First-principles data

compound, space group, case, method, remark, result
tetragonal Ba1 Ir2 Sn2, #129, -, SCAN, -, heat of formation -0.51 eV atom⁻¹
tetragonal Ge5 O4 Rb21, #82, -, DFT (PBEsol), -, magnetic moment per atom 0.00 Bohr magnetons per atom
monoclinic As1 In1 Sn3, #9, -, r2SCAN+rVV10, -, atomic volume 32.3 Å^3/atom
rhombohedral Ti1 Zn4, #166, -, r2SCAN meta-GGA, -, heat of formation -0.07 eV atom⁻¹
monoclinic Al5 Co1 O18 Te3, #12, -, r2SCAN meta-GGA, -, heat of formation -2.18 eV atom⁻¹
Cu3Ga3Al, P3m1, -, r2SCAN meta-GGA, -, mass density 6.74 g/cm3; cohesive energy per atom 3.49 eV atom⁻¹; N(E_F) 0.275 per eV per atom
orthorhombic As1 Ca2 Se2 Y1, #71, -, r2SCAN+rVV10, -, shear modulus 43 GPa; E-modulus 103 GPa
rhombohedral Sb1 Sn2 Te2, #166, -, r2SCAN+rVV10, -, computed bandgap energy 0.00 eV
CaB2C16, Cmmm, -, "r2SCAN, Reuss's bound at 300 K", -, bulk modulus (Reuss bound) at room temperature calculated with r²SCAN 47.5 GPa
trigonal Bi2 In2 Se5, #164, -, r2SCAN+rVV10, -, heat of formation -0.48 eV atom⁻¹
orthorhombic I1 Te2 W1, #59, -, r2SCAN+rVV10, -, shear modulus 16 GPa; E-modulus 41 GPa
Hf2Sb3, P4/nmm, (001) surface, r2SCAN+rVV10, -, γ_surf 0.82 J/m^2
perovskite FeTiO3, Pnma, -, r2SCAN+U, -, shear modulus 96 GPa; E-modulus 252 GPa
Fe5CoB2, Pmn21, (201) surface, r2SCAN meta-GGA, -, γ_surf 2.65 J/m^2
orthorhombic Bi2 S2 Se1, #62, -, strained cells' stresses (r2SCAN+rVV10), -, input longitudinal modulus for the AMSET calculation 52 GPa
orthorhombic Al2 Mg1 N4 Si1, #62, -, DD-r2SCANH, -, difference between the lowest direct and fundamental band gaps (E_dir − E_g) in DD-r2SCANH 0.12 eV
TaV2O6N, Pa-3, -, r2SCAN meta-GGA, -, bulk modulus 96 GPa
tetragonal Au1 In3 Li2 Pd2 Ti3(112) surface, #119, -, r2SCAN meta-GGA, may be polar, γ_surf 1.55 J/m^2
trigonal Al1 C3 N1 Si3, #156, -, "MPB, on r2SCAN with the gap of HSE06", -, minimum wavelength for anomalous GVD in a waveguide 507 nm
tetragonal Fe1 Ge1 K1 Na1 O4, #82, -, HSE06 hybrid DFT, -, "ω_max(Γ) in HSE06 without LO-TO splitting 759 cm⁻¹; maximum IR mode intensity calculated with HSE06 1082 km/mol per formula unit; summed intensity of all IR-active modes per unit volume with the HSE06 hybrid functional 34.60 km/mol per Å³; strongest IR line intensity normalized to the sum of all IR intensities, calculated with HSE06 28 %"
orthorhombic Lu2 O5 Zr1, #36, -, r2SCAN0, -, ε_∞ 3.36; frequency of the softest optical mode at the Brillouin-zone center 85 cm⁻¹; highest Γ-point phonon frequency including LO–TO splitting 787 cm⁻¹
KGeB3, R-3m, -, r2SCAN meta-GGA, -, computed bandgap energy 2.59 eV
trigonal Al1 Li8 N1, #156, -, r2SCAN meta-GGA, -, atomic volume 18.5 Å^3/atom
PbTiO3, Cmcm, -, HSE06 hybrid DFT, -, magnetic moment per atom 0.00 Bohr magnetons per atom